Simulation summary

Task: estimate the ωB97M-V//ωB97X-D3(BJ) result for the gas-phase dissociation Mn(MeCp)⁺ → Mn + MeCp⁺ (remark: not checked against measurements; unsure, as CCSD(T) disagrees; a ground state's spin is unsure).
Answer: dissociation energy at 0 K 3.57 eV

Task: estimate the RPBE result for atomic H adsorbed on bare Ag(111) (coverage 0.87 per nm²).
Answer: shortest bond from adsorbate H to surface Ag 1.93 Å

Task: estimate the PBEsol result for carbon atoms inserted at random interstitial positions in CuAl₂ [I4/mcm] (6.2 per 100 lattice sites).
Answer: density 4.46 g/cm³ and volume change from the perfect crystal with as many sites (uncertain by 0.5 points or more) 2.7 %

Task: estimate the ωB97M-V//ωB97X-D3(BJ) result for the gas-phase dissociation B(OMe)3⁺ → B(OMe)2 + OCH3⁺ (rearranged) (remark: not checked against measurements).
Answer: dissociation energy at 0 K 2.95 eV